Calculated properties

* HfO2:(Y,H) in the polar Pca2₁ phase, 3.12% cation-site Y and 1.56% anion-site H, stress-free, one quasi-random Hf31YO63H cell, uniform polarization reversal with oxygen crossing the cation planes, through Pbcm: r2SCAN+rVV10 mean anion shift relative to the cation sublattice 0.698 Å, effective charge of an anion over its travel -2.00 e
* polar orthorhombic (Pca21) HfO2 with Ca on 3.12% of the cation sites and W on 3.12% of the cation sites, stress-free, one quasi-random Hf30CaWO64 cell, uniform polarization reversal with the polar and spacer layers swapping roles: r2SCAN+rVV10 mean anion shift relative to the cation sublattice 0.568 Å, effective charge of an anion over its travel -1.95 e
* polar orthorhombic (Pca21) ZrO2 with La on 3.12% of the cation sites and H on 1.56% of the anion sites, stress-free, one quasi-random Zr31LaO63H cell, uniform polarization reversal through the tetragonal structure: r2SCAN+rVV10 mean anion shift relative to the cation sublattice 0.562 Å, effective charge of an anion over its travel -1.93 e
* wurtzite ZnO with 16.7% Li and 16.7% In on the cation sublattice, stress-free, one quasi-random Zn32Li8In8O48 cell, uniform polarization reversal through the layered hexagonal structure: r2SCAN+rVV10 mean anion shift relative to the cation sublattice 1.133 Å, effective charge of an anion over its travel -2.00 e
* wurtzite AlN with 8.33% Ca and 8.33% Ti on the cation sublattice, (0001) film at -1% biaxial strain, one quasi-random Al40Ca4Ti4N48 cell, uniform polarization reversal through the layered hexagonal structure: r2SCAN+rVV10 mean anion shift relative to the cation sublattice 1.198 Å, effective charge of an anion over its travel -2.98 e
* polar o-HfO2 with 6.25% of the cations replaced by Nd and 1.56% of the O sites left vacant as compensation, (001) film at 0% biaxial strain, one quasi-random Hf30Nd2O63 cell, uniform polarization reversal with oxygen crossing the cation planes, through Pbcm: r2SCAN+rVV10 mean anion shift relative to the cation sublattice 0.697 Å, effective charge of an anion over its travel -2.04 e
* polar orthorhombic HfO2 (space group Pca2_1) with 6.25% of the cations replaced by Ca and 12.5% by Ta, stress-free, one quasi-random Hf26Ta4Ca2O64 cell, uniform polarization reversal through the tetragonal structure: r2SCAN+rVV10 mean anion shift relative to the cation sublattice 0.568 Å, effective charge of an anion over its travel -1.94 e
* polar orthorhombic (Pca21) Hf0.5Zr0.5O2 with Si on 3.12% of the cation sites and uncompensated vacancies on 3.12% of the O sites, stress-free, one quasi-random Zr16Hf15SiO62 cell, uniform polarization reversal through the tetragonal structure: r2SCAN+rVV10 mean anion shift relative to the cation sublattice 0.522 Å, effective charge of an anion over its travel -2.12 e
* wurtzite AlN with Zn on 16.7% of the cation sites and Hf on 16.7% of the cation sites, (0001) film at +2% biaxial strain, one quasi-random Al32Zn8Hf8N48 cell, uniform polarization reversal through the layered hexagonal structure: r2SCAN+rVV10 mean anion shift relative to the cation sublattice 1.033 Å, effective charge of an anion over its travel -3.03 e
* polar o-Hf0.5Zr0.5O2 with 3.12% of the cations replaced by Zn and 1.56% of the O sites left vacant as compensation, (001) film at +2% biaxial strain, one quasi-random Zr16Hf15ZnO63 cell, uniform polarization reversal through the tetragonal structure: r2SCAN+rVV10 (remark: the tetragonal structure is no minimum here, so the path may pass by others) mean anion shift relative to the cation sublattice 0.491 Å, effective charge of an anion over its travel -1.87 e
* polar orthorhombic Hf0.5Zr0.5O2 (space group Pca2_1) with 6.25% of the cations replaced by Ge and 6.25% by Ti, stress-free, one quasi-random Hf14Zr14Ge2Ti2O64 cell, uniform polarization reversal through the tetragonal structure: r2SCAN+rVV10 mean anion shift relative to the cation sublattice 0.455 Å, effective charge of an anion over its travel -1.92 e
* polar orthorhombic HfO2 (space group Pca2_1) with 6.25% of the cations replaced by Y and 6.25% by Nb, (001) film at -2% biaxial strain, one quasi-random Hf28Y2Nb2O64 cell, uniform polarization reversal with oxygen crossing the cation planes, through Pbcm: r2SCAN+rVV10 mean anion shift relative to the cation sublattice 0.681 Å, effective charge of an anion over its travel -1.97 e
* polar orthorhombic (Pca21) ZrO2 with Ca on 6.25% of the cation sites and compensating vacancies on 3.12% of the O sites, (111) film at 0% biaxial strain, one quasi-random Zr30Ca2O62 cell, uniform polarization reversal with oxygen crossing the cation planes, through Pbcm: r2SCAN+rVV10 (remark: the polar phase is strongly distorted) mean anion shift relative to the cation sublattice 0.861 Å, effective charge of an anion over its travel -1.97 e
* polar o-HfO2 with 6.25% of the cations replaced by Y and 1.56% of the O sites left vacant as compensation, (111) film at 0% biaxial strain, one quasi-random Hf30Y2O63 cell, uniform polarization reversal with oxygen crossing the cation planes, through Pbcm: r2SCAN+rVV10 mean anion shift relative to the cation sublattice 0.705 Å, effective charge of an anion over its travel -2.03 e
* polar orthorhombic ZrO2 (space group Pca2_1) with 6.25% of the cations replaced by Mg and 6.25% by Mo, stress-free, one quasi-random Zr28Mg2Mo2O64 cell, uniform polarization reversal through the tetragonal structure: r2SCAN+rVV10 mean anion shift relative to the cation sublattice 0.553 Å, effective charge of an anion over its travel -2.00 e
* wurtzite GaN with Li on 4.17% of the cation sites and Si on 8.33% of the cation sites, stress-free, one quasi-random Ga42Si4Li2N48 cell, uniform polarization reversal through the layered hexagonal structure: r2SCAN+rVV10 mean anion shift relative to the cation sublattice 1.265 Å, effective charge of an anion over its travel -2.97 e
* polar o-Hf0.5Zr0.5O2 with 6.25% of the cations replaced by Tb and 1.56% of the O sites left vacant as compensation, stress-free, one quasi-random Hf15Zr15Tb2O63 cell, uniform polarization reversal with oxygen crossing the cation planes, through Pbcm: r2SCAN+rVV10 mean anion shift relative to the cation sublattice 0.703 Å, effective charge of an anion over its travel -2.02 e
* polar o-HfO2 with 12.5% of the cations replaced by Y and 3.12% of the O sites left vacant as compensation, (111) film at 0% biaxial strain, one quasi-random Hf28Y4O62 cell, uniform polarization reversal through the tetragonal structure: r2SCAN+rVV10 (remark: the tetragonal structure is distorted) mean anion shift relative to the cation sublattice 0.411 Å, effective charge of an anion over its travel -1.99 e
* Sn-doped polar orthorhombic ZrO2 (Pca2₁) with Sn on 6.25% of cation sites, (111) film at 0% biaxial strain, one quasi-random Zr30Sn2O64 cell, uniform polarization reversal with the polar and spacer layers swapping roles: r2SCAN+rVV10 mean anion shift relative to the cation sublattice 0.559 Å, effective charge of an anion over its travel -1.95 e
* polar orthorhombic (Pca21) Hf0.5Zr0.5O2 with S on 1.56% of the anion sites, stress-free, one quasi-random Hf16Zr16O63S cell, uniform polarization reversal with the polar and spacer layers swapping roles: r2SCAN+rVV10 mean anion shift relative to the cation sublattice 0.574 Å, effective charge of an anion over its travel -1.95 e